Simulation summary

| compound | space group | system | method | remark | result |
|---|---|---|---|---|---|
| monoclinic zirconium(IV) oxide | No. 14 | Ga–Si defect pair (Ga_Zr–Si_Zr), q = -1, point group C1 | PBEsol at r2SCAN's lattice | - | mean distance from Si to 4 O neighbours (for the defect's Si) 1.672 Å |
| N on Si's site near the interface of pseudomorphic Si0.75Ge0.25 on Si(001) | - | 0.3 Å into the Si from interface 1, at a site bonded to 4 Si | HSE | one site in one model; this method missed its lab check | effective correlation energy U (charge 0) 0.48 eV |